Simulation summary

When BaCo2Si2 (space group P21/c) is calculated with DFT-PBE, the a-axis lattice constant is 7.695 Å, the b is 6.418 Å, the c is 7.441 Å and the lattice parameter β (conventional cell) is 93.00 degrees.

In the lab, AuIn2 (Fm-3m) shows a = 6.515 Å (fluorite type) and a density of 10.3 g/cm³. When fluorite-type AuIn2 is calculated with DFT-PBE, the a-axis lattice constant is 6.693 Å, the D_calc is 9.451 g/cm3 and the mean NN distance is 2.898 Å.